DFT results

When EuZnIn3 (I4mm) is calculated with r²SCAN+rVV10 (remark: the magnetic order is undecided), the largest atomic moment is 6.92 μB, the magnetisation is 0.00 T, the size of the spin polarisation at Fermi level is 0.00 % and the lead of parallel spins over the best other order is -2 meV per magnetic atom.